Task: estimate the r²SCAN+rVV10 result for Te3Se in C2/m.
Answer: bulk modulus 51 GPa

Task: estimate the r²SCAN+rVV10 result for YIn2S4 in Imma.
Answer: volume 24.8 Å³ per atom

Task: estimate the r2SCAN result for Ba3InP3 in Pnma.
Answer: shear modulus 21 GPa and Young's modulus 52 GPa

Task: estimate the TASK result for CdIn4Al2As4Se4 in I-4m2.
Answer: theoretical excess of the least direct gap over the band gap in TASK 0.00 eV

Q: What does r²SCAN+rVV10 give for cubic La₃Cu₃Bi₄ in #220 (remark: with spin-orbit coupling)?
A: The energy above competing phases is 31 meV/atom.

Task: estimate the HSE06 result for trigonal CsLiGa₂S₂Cl₄ in #144.
Answer: lattice thermal conductivity in its best direction at 300 K by the Boltzmann equation in HSE06 0.35 W/(m K)

Task: estimate the r²SCAN+U result for monoclinic CuO in C2/c.
Answer: energy of formation -0.80 eV per atom
Experiment gives CuO (C2/c) a formation enthalpy of -37.6 kcal/mol (tenorite, 298 K).

Task: estimate the r2SCAN result for Fe2SnS4 in P-42m.
Answer: net moment 0.00 μB per atom

Q: What does r²SCAN+rVV10 give for orthorhombic CsBaP in #60?
A: The net moment is 0.00 μB per atom.

Task: estimate the HSE06 result for Rb3KBa4Ti4Nb4O24 in R3m.
Answer: theoretical band gap 3.87 eV

Q: What does r2SCAN give for the (100) surface of MgAu2O4 in P21/c?
A: The surface energy is 0.35 J/m².

Q: What does r2SCAN give for cubic TiNbRu₂ in #221?
A: The net moment is 0.00 μB per atom.